Computed values

Q: What does PW91 give for Cu4NiCo3 [C2, #5]?
A: The electronic density of states near the Fermi level (within about 0.2 eV) is 1.015 states/eV per atom, the spin polarisation of the electronic states near the Fermi level is -68.79 % and the maximum local spin moment is 1.595 μB.